DFT results

Compound; Symmetry; Case; Method; Remark; Result
cluster of 3 copper atoms on an octahedrally coordinated (1T) SnS2 monolayer; -; lowest-lying isomer found, unreacted with the support; r2SCAN+rVV10; "this method missed its lab check; a much lower form may have been missed; rests on an intact structure that is metastable against reacting with the surface"; "−E_form per atom of the adsorbed cluster, relative to isolated adatoms (positive = stable) -0.51 eV; dissociation energy for loss of one atom as an isolated adatom -1.16 eV; formation energy per atom with respect to bulk metal 1.47 eV; Eb = (E_slab + n E_atom − E_cluster/slab)/n 2.66 eV"
AbA CaC AbA-stacked WSe2/MoSe2/WSe2 heterotrilayer; -; sites labeled bottom to top, uppercase for anions and lowercase for cations, strained to the same lattice parameter; rev-vdW-DF2 with spin-orbit coupling; not checked against measurements; "projected weight of the lowest-energy conduction band state on layer 2 from the bottom 65 %; projected weight of the lowest-energy conduction band state on layer 3 from the bottom 17 %"
amorphous InGaZnO_x (In/Ga/Zn molar ratio 3/1/2); -; hydroxyl's O at interstitial H (charge +1); r2SCAN ΔSCF; "a learned potential made the glass; some sites aren't minima in HSE06; some sites include a lasting rearrangement of the glass"; O 1s binding energy shift scatter (1σ, 22 sites) 0.35 eV
a-InGaZnO4 cooled at a rate of 3 × 10¹² K/s; -; O atom (bonded to 3 Ga at 1.83 to 2.29 Å), melt-quench model no. 1, without defects; LAK on r2SCAN geometries; "such values missed their lab check; a learned potential made the glass; the sign means little, as η is near 1"; C_Q (e²qQ/h) of ¹⁷O 4.35 MHz
acetone adsorbed on α-quartz SiO2(0001) with 9.7 geminal silanols per nm²; -; molecular adsorbate, areal density 0.70 nm⁻²; r2SCAN+rVV10; -; "net atoms-in-molecules (Bader) charge on the adsorbate 0.05 e; adsorbate-induced shift of the vacuum level -0.63 eV"
wurtzite GaN with B on 16.7% of the cation sites; -; (0001) film at -3% biaxial strain, one quasi-random Ga40B8N48 cell, lowest unconstrained path found for polarization reversal in 48 formula units; DFT-LDA; not checked against measurements; energy barrier for polarization reversal 124.9 meV per formula unit
one added water molecule (whole or as two hydroxyls) in amorphous Ga-Zn oxide (Ga:Zn = 1:5); -; at a site beside a void where it rests at charge 0 as two hydroxyls, with O bonded to Ga at 1.89 Å, Zn at 1.98 Å, and O bonded to Zn at 1.95 Å, Zn at 2.02 Å, Zn at 2.11 Å; r2SCAN meta-GGA; "a learned potential made the glass; not checked against measurements, and a related check on crystals missed; one site in one model"; reaction energy for dissociation of the molecule into two hydroxyls -1.34 eV
HCl adsorbed on the clean GaAs(110) surface; -; coverage 0.74 per nm², reacted: split into Cl (on Ga) and H (on As), 1 Cl-H bond opened; ωB97M-V//r2SCAN+rVV10; "the same calculation in r2SCAN+rVV10 missed its lab check; other products may be lower"; reactive adsorption energy from the gas (negative if exothermic) -1.07 eV
aqueous oxidation of the Si-Si bond of SiH2(OH)-SiH2BH3⁻ (a cluster model of boron-doped silicon) by peracetic acid; -; microsolvated by 3 additional H2O, c(etchant) = 1 mol/L, oxidation in multiple steps; B3LYP-D4/C-PCM; this method missed its lab check; free energy difference at 25 °C between the two points that fix the ωB97M-V barrier (upper minus lower) 89.6 kJ/mol
bare W(110) surface; -; "reaction Hf(NMe2)4 → Hf(NMe2)3* + NMe2* (Hf(NMe2)4 = tetrakis(dimethylamido)hafnium) at a full inhibitor layer of diethyl sulfide (bound by Et2S → C2H5S* + C2H5*; 2.7 per nm²), less one molecule per cell,, 1.48 nm² of surface per supercell"; rev-vdW-DF2//r2SCAN+rVV10; "not checked against measurements; the inhibitors move aside, over an unknown barrier"; reaction energy to the adsorbed products, relative to the separated reactants -0.19 eV
two-atom system of uncharged F and Cd in free space; -; ΔE = E_pair − ΣE_atom, lowest electronic state identified; scalar-relativistic LDA; not checked against measurements; "pair potential V(r) at r = 1.1 Å 38.93 eV; pair potential V(r) at r = 1.2 Å 22.38 eV; pair potential V(r) at r = 1.3 Å 11.85 eV; pair potential V(r) at r = 1.4 Å 5.286 eV; pair potential V(r) at r = 1.5 Å 1.292 eV; pair potential V(r) at r = 1.6 Å -1.064 eV"
solid Rh(C5H4NO2)(CO)2 (C5H4NO2 has SMILES O=c1ccccn1[O-]); -; molecular solid, space group: P21/c, formula units per primitive cell: 4; PBE0-D4//rev-vdW-DF2; the same calculation in rev-vdW-DF2 missed its lab check on differences between like compounds; "electronic sublimation energy (no vibrational corrections) 103.4 kJ/mol; heat of sublimation at 298 K (approximated as static energy − 2RT) 98.4 kJ/mol; DFT-D4 dispersion term in the electronic sublimation energy 103.6 kJ/mol"
carbon (C); Fd-3m; CTB on (111), at a hole carrier density nh of 2×10^20 cm^-3; HSE06 on r2SCAN geometries; "not checked against measurements; the cell has little or no gap"; fault energy per unit area 133 mJ/m²
gas-phase dissociation SnMe2I → SnMe2 + I; -; -; ωB97M-V//ωB97X-D3(BJ); not checked against measurements; bond dissociation energy (BDE) at 0 K 1.76 eV
aqueous cleavage of the Si-H bond of Si-H on the dimer of a nine-atom cage cut from Si(100) and capped with H (a cluster model of silicon) by HF2⁻; -; 3 additional explicit water molecules, 1 M etchant, associative mechanism; r2SCAN-D4/SMD//B3LYP-D4; this method missed its lab check; "Gibbs free energy barrier at 25 °C (largest rise from the reactants or any preceding minimum) 96.3 kJ/mol; base-10 logarithm of the per-bond Eyring rate in s⁻¹ at 25 °C and an etchant concentration of 1 mol L⁻¹ -4.1"
H2(ads) → 2 H(ads) on Mo(110) covered with 2.7 CH2CHCH2 nm⁻²; -; slab area 1.12 × 10⁻¹⁴ cm² per cell; optB88-vdW//rev-vdW-DF2; not checked against measurements; ΔE_rxn (species adsorbed separately) -0.99 eV